Calculated properties

Task: estimate the r2SCAN+rVV10 result for CsTa8Te12 (P-1).
Answer: bulk modulus B<sub>0</sub> 20 GPa

Task: estimate the r2SCAN meta-GGA result for Ni5AlGe (P4/mmm).
Answer: bulk modulus B<sub>0</sub> 184 GPa

Task: estimate the r2SCAN meta-GGA result for reidite (O<sub>4</sub>SiZr).
Answer: bulk modulus B<sub>0</sub> 246 GPa
As measured, O4SiZr (zircon, I41/amd) has a bulk modulus of 225 GPa.

Q: What does r2SCAN meta-GGA give for BBe<sub>6</sub>N<sub>4</sub> (P-3m1, #164)?
A: The bulk modulus B<sub>0</sub> is 213 GPa.